crystal, symmetry, case, functional, remark, result
LiSn2I5, "C2, No. 5", "+2% uniaxial strain along [100], other dimensions held", r²SCAN, without LO-TO splitting, highest zone-center phonon 205 cm⁻¹
C, "Fd-3m, No. 227", +1.2% uniaxial strain along [111], GFN1-xTB (tight binding), -, "energy relative to the unstrained cell 3.173 meV/atom; uniaxial stress, positive in tension 15.12 GPa"
Ca3SnF2, "Cmcm, No. 63", -, r²SCAN, doubtful, hole mass (harmonic mean over directions) 0.558 m_e
Mg4SnTe5, "I4/mmm, No. 139", -, MACE-MPA-0 (machine-learned potential), -, volume 28.1 Å³ per atom